crystal, symmetry, observed, functional, result
Cs2Te3, Cmc21, -, DD-r²SCANH with spin-orbit coupling, calculated band gap 1.47 eV
Ba8Zr3O14, "P2/c, no. 13", -, r2SCAN, net moment 0.00 μB/atom
Th2Zr3B10, P6/mmm, -, r2SCAN, resistivity at 300 K of a square wire 8 nm wide in r2SCAN 42.0 μΩ cm
Tc6Sn2Sb3As9, "C2, no. 5", -, r²SCAN+rVV10, net moment 0.00 μB/atom
ThPtP, "P-6m2, no. 187", -, r2SCAN, density 12.40 g/cm³; energy above competing phases -43 meV/atom; cohesive energy 6.48 eV/atom; states at Fermi level 0.68 per eV per atom
BaCuBr3, "Ama2, no. 40", -, r²SCAN+rVV10, density 5.13 g/cm³; cohesive energy 3.77 eV/atom
Sr2OF2, "P3m1, no. 156", -, HSE06, calculated least direct gap 5.43 eV
elpasolite-type K2LiFeF6, Fm-3m, -, r²SCAN+U, density 3.32 g/cm³; energy above competing phases -25 meV/atom
LiAcSb2Se, "P4/nmm, no. 129", -, PBEsol, volume 26.0 Å³/atom
stannite-type Ag2ZnGeS4, -, band gap 2.5 eV (tetragonal), HSE06, calculated band gap 1.72 eV
LiMgNiGe, F-43m, -, r2SCAN, density 5.08 g/cm³; energy above competing phases 52 meV/atom; cohesive energy 3.28 eV/atom; states at Fermi level 0.33 per eV per atom
MgSnF4, "P-1, no. 2", -, r²SCAN+rVV10, energy of formation -3.14 eV/atom